Computed values

When FeCuC5N6O in I4mm is calculated with r2SCAN, the lowest optical phonon frequency at Γ (imaginary shown as negative) is 10.38 1/cm.
We ran SOGGA11 on SnMg₄SiO₈ in F4̄3m and found that its ε(0) is 11.
When barium zinc tin arsenide (Ba₂Zn₂SnAs) in P6̄m2 is calculated with MACE-MPA-0 (machine-learned potential), the lowest optical phonon frequency at Γ (imaginary shown as negative) is 58.84 1/cm.
When Pd₄NiCoFe₂P₄ in I4̄2m (applied [100]–[001] shear of +4.5%) is calculated with MACE-MPA-0 (machine-learned potential) (remark: without LO-TO splitting), the highest Γ-point phonon frequency is 393 1/cm.
When barium calcium scandium antimonide (Ba₄Ca₃ScSb₄) in I4̄2m is calculated with PET-OMat-S (machine-learned potential), the E_form is -0.8 eV atom⁻¹.
We ran WC on B₂NP in P4̄m2 (biaxial ε∥ = +1%, (001) plane) and found that its total energy per atom referenced to zero strain is 2.632 meV atom⁻¹ and its average of the two in-plane principal stresses (tension taken as positive) is 4.811 GPa.
We ran MS0 on NiCaSiGe₂ in I4mm and found that its near-Fermi-level density of states (DOS, window half-width ≈ 0.2 eV) is 0.315 states/eV per atom.
We ran HSE06 on ordered CoGa₀.₅Al₀.₅ in Fm3̄m and found that its near-Fermi-level density of states (DOS, window half-width ≈ 0.2 eV) is 0.242 states/eV per atom and its average vF is 4.492 10⁵ m/s.
We ran PET-OMAD-S (machine-learned potential) on gold indium telluride (AuInTe₂) in P1 (remark: without LO-TO splitting) and found that its highest Γ-point phonon frequency is 183 1/cm.
We ran LDA on Ag₂MgSiS₄ in I4̄2m (at 2 GPa) and found that its calculated minimum vertical band gap is 1.551 eV.
When sodium gold fluoride (Na₂AuF) in R3̄m is calculated with r2SCAN, the volume is 16 Å³/atom.
We ran rVV10 on Sb₄Se₄BrCl₃ in P3m1 (-1.2% strain applied along the [11̄00] axis) and found that its total energy per atom referenced to zero strain is 0.611 meV atom⁻¹ and its σ_uniaxial (tensile > 0) is -0.567 GPa.
When RhCu₂Al intermetallic in P4/mmm is calculated with MACE-MPA-0 (machine-learned potential), the E_form is -0.5 eV atom⁻¹.
We ran HISS on LiSmS2 in R-3m and found that its maximum local spin moment is 5.238 Bohr magnetons.
When VMn₂ intermetallic in I4/mmm is calculated with HSE06 (remark: without LO-TO splitting), the highest Γ-point phonon frequency is 387 1/cm.
We ran LDA on Heusler SnPd₂Hf in Fm3̄m (biaxial ε∥ = +0.8%, (001) plane) and found that its calculated bandgap is 0.0 eV.
When Rb2LiScF6 in Fm-3m is calculated with PBEsol, the lowest optical phonon frequency at Γ (imaginary shown as negative) is 98.21 1/cm.
When ZrCu₂SeS₂ in Cm is calculated with PET-OMAD-S+D3(BJ) (machine-learned potential), the Hill shear modulus is 27.43 GPa, the polycrystalline Young's modulus (Hill) is 72.39 GPa, the highest Gamma-point phonon wavenumber of the calculated cell is 361.3 1/cm, the mixing energy relative to Cu₂ZrS₃ and Cu₂ZrSe₃ in the C2/m structure is 3.129 meV atom⁻¹, the Hill-averaged Poisson ratio is 0.320 and the longitudinal sound speed in the polycrystalline material is 4.289 km/s.
We ran BEEF-vdW on scandium hafnium phosphide (ScHfP₂) in P4/mmm and found that its E_form is -1.4 eV atom⁻¹.
We ran HSE06 on WSiC₂ in P6₃mc and found that its near-Fermi-level density of states (DOS, window half-width ≈ 0.2 eV) is 0.262 states/eV per atom.
When La₆Te₄SO in C2/m is calculated with r2SCAN, the lowest optical phonon frequency at Γ (imaginary shown as negative) is 49.91 1/cm.
When silver is calculated with PBEsol, the λep is 0.123 and the electronic MFP λe (T = 300 K) is 53.10 nm. Experiment gives it an electron–phonon coupling constant of 0.1 (empirical, from tunnelling, Tc and specific heat).
When Pb₅SSe₃Te in I4mm is calculated with MN15-L, the me* is 0.43 m0.
When MgPo in F-43m is calculated with HSE06, the C44 is 15.64 GPa, the Hill-averaged Poisson ratio is 0.341, the longitudinal sound speed in the polycrystalline material is 2.989 km/s, the transverse wave speed cT in a polycrystalline solid is 1.467 km/s and the Debye temperature derived from elastic moduli is 147.4 K.
When Pd₂Ga₂Al intermetallic in P3̄m1 is calculated with PBEsol, the volume is 16 Å³/atom.
We ran PBEsol on Zr2CO in R3m (on the lattice of Ti2CO) and found that its near-Fermi-level density of states (DOS, window half-width ≈ 0.2 eV) is 0.151 states/eV per atom, its average vF is 5.566 10⁵ m/s, its Drude ħω_p (rms average over x, y and z) is 3.755 eV, its intraband plasma energy for polarisation parallel to the basal plane is 4.059 eV, its intraband plasma frequency ωp (E ∥ c) is 3.058 eV and its bulk resistivity × MFP, directional mean is 21.15 10⁻¹⁶ Ω m².
When MoZn2Al in P4/mmm (+4.5% shear strain between [100] and [001]) is calculated with PBEsol, the lowest optical phonon frequency at Γ (imaginary shown as negative) is 166.2 1/cm.
When Zn₃MgS₃Se in P3m1 is calculated with r2SCAN, the theoretical density is 3.888 g/cm^3, the average nearest-neighbor distance is 2.366 Å, the a-axis length is 3.905 Å, the c-axis length is 12.79 Å and the average Mg-site bond length (4 nearest neighbors) is 2.424 Å.
When cesium thorium gold selenide (Cs₂ThAu₂Se₄) in C2/m is calculated with PBEsol, the bulk modulus K is 21 GPa.
We ran r²SCAN+D3(BJ)-ATM on BeO2 in Pa-3 (-1% biaxial strain in the (001) plane) and found that its lowest optical phonon frequency at Γ (imaginary shown as negative) is 336.6 1/cm, its direction-averaged optical dielectric constant is 3.524 and its static refractive index n(0) averaged over directions is 1.877.
When AlSb in F-43m (at 1 GPa) is calculated with PBEsol+D3(BJ), the calculated minimum vertical band gap is 1.598 eV. As measured, AlSb (F-43m) at ambient pressure has a smallest direct gap of 2.22 eV (300 K, optical).
When lanthanum platinum germanide (La₂PtGe₃) in Imm2 is calculated with BLYP, the near-Fermi-level density of states (DOS, window half-width ≈ 0.2 eV) is 0.460 states/eV per atom.